{"compound": "AsSe₂", "space_group": "C2/m", "method": "r2SCAN+rVV10", "remark": "has imaginary modes", "most imaginary phonon frequency [cm^-1]": -78, "highest lattice vibrational frequency [cm^-1]": 291, "highest Γ-point LO phonon wavenumber [cm^-1]": 287}
{"compound": "AsLaOSr", "space_group": "Pmc2₁", "method": "r2SCAN+rVV10", "remark": "has imaginary modes", "most imaginary phonon frequency [cm^-1]": -13, "highest lattice vibrational frequency [cm^-1]": 428, "highest Γ-point LO phonon wavenumber [cm^-1]": 414}
{"compound": "BaPd2Sb2", "space_group": "I4/mmm", "method": "r2SCAN+rVV10", "remark": "has imaginary modes", "most imaginary phonon frequency [cm^-1]": -37, "highest lattice vibrational frequency [cm^-1]": 166}
{"compound": "LaO₉Ta₃", "space_group": "P2₁/m", "method": "r2SCAN", "remark": "has imaginary modes", "most imaginary phonon frequency [cm^-1]": -63, "highest lattice vibrational frequency [cm^-1]": 964}
{"compound": "O₆Sr₃Y₂", "space_group": "I4/mmm", "method": "r2SCAN", "remark": "has imaginary modes", "most imaginary phonon frequency [cm^-1]": -149, "highest lattice vibrational frequency [cm^-1]": 714, "highest Γ-point LO phonon wavenumber [cm^-1]": 700}
{"compound": "GeO₅Sr₃", "space_group": "I4cm", "method": "r2SCAN", "remark": "has imaginary modes", "most imaginary phonon frequency [cm^-1]": -98, "highest lattice vibrational frequency [cm^-1]": 825, "highest Γ-point LO phonon wavenumber [cm^-1]": 825}
{"compound": "InMgScTe₃", "space_group": "Cmcm", "method": "r2SCAN+rVV10", "remark": "has imaginary modes", "most imaginary phonon frequency [cm^-1]": -15, "highest lattice vibrational frequency [cm^-1]": 308, "highest Γ-point LO phonon wavenumber [cm^-1]": 307}
{"compound": "FeIn₂O₇Sb", "space_group": "Imma", "method": "r2SCAN+U", "remark": "has imaginary modes", "most imaginary phonon frequency [cm^-1]": -112, "highest lattice vibrational frequency [cm^-1]": 876}
{"compound": "CuMg₃₁O₃₂", "space_group": "Pm-3m", "method": "r2SCAN", "remark": "has imaginary modes", "most imaginary phonon frequency [cm^-1]": -32, "highest lattice vibrational frequency [cm^-1]": 698, "highest Γ-point LO phonon wavenumber [cm^-1]": 697}
{"compound": "Ag₂Bi₂O₂SSe", "space_group": "P4mm", "method": "r2SCAN", "remark": "has imaginary modes", "most imaginary phonon frequency [cm^-1]": -22, "highest lattice vibrational frequency [cm^-1]": 494, "highest Γ-point LO phonon wavenumber [cm^-1]": 494}
{"compound": "S₅SbSnSr₂", "space_group": "Cmc2₁", "method": "r2SCAN+rVV10", "remark": "has imaginary modes", "most imaginary phonon frequency [cm^-1]": -125, "highest lattice vibrational frequency [cm^-1]": 345}
{"compound": "cubic double perovskite MoO₆Sr₂Zn", "method": "r2SCAN", "remark": "has imaginary modes", "most imaginary phonon frequency [cm^-1]": -132, "highest lattice vibrational frequency [cm^-1]": 841}